Simulation summary

[MS2] Ge4InLa4Sn [P4/m] (remark: doubtful: it includes the strain energy of another functional's geometry): ΔEf = -0.9 eV atom⁻¹
[r²SCAN] In2Pd3Zn [P4/mmm]: ΔEf = -0.6 eV atom⁻¹
[HSE] Cu2HgMg15Rh3 [C2/m]: ΔEf = -0.2 eV atom⁻¹
[LAK] HfZrIr2Sb2 [P-42m] (remark: doubtful: it includes the strain energy of another functional's geometry): ΔEf = -0.8 eV atom⁻¹
[N12] PtSn4 [Ccce]: ΔEf = -0.4 eV atom⁻¹
[r²SCAN] CoNi [R-3m]: ΔEf = 0.0 eV atom⁻¹
[GAM] O8SiSrV2 [P-3]: ΔEf = -2.3 eV atom⁻¹
[MS-PBEl] Lu3Ni2Pb3Pd [P-62m] (remark: doubtful: it includes the strain energy of another functional's geometry): ΔEf = -0.5 eV atom⁻¹
[HSE] GdScSi [I4/mmm] (remark: doubtful: it includes the strain energy of another functional's geometry): ΔEf = -0.7 eV atom⁻¹
[DFT-LDA] TiNi3Si8 [R-3m] (remark: doubtful: it includes the strain energy of another functional's geometry): ΔEf = -0.4 eV atom⁻¹
[GGA-PBEsol] O2SSc6Zr3 [C2/m]: ΔEf = -1.3 eV atom⁻¹
[DFT-LDA] BaGa2MgZn [I-4m2] (remark: doubtful: it includes the strain energy of another functional's geometry): ΔEf = -0.4 eV atom⁻¹
[r²SCAN+SOC] BaPPd [I41md]: ΔEf = -1.0 eV atom⁻¹
[r²SCAN] Hf2IrO8W [Cmm2]: ΔEf = -2.6 eV atom⁻¹
[r²SCAN] Cu2GaLa2 [Immm]: ΔEf = -0.3 eV atom⁻¹
[MS2] Hf2SiGeO8 [I-4m2]: ΔEf = -3.1 eV atom⁻¹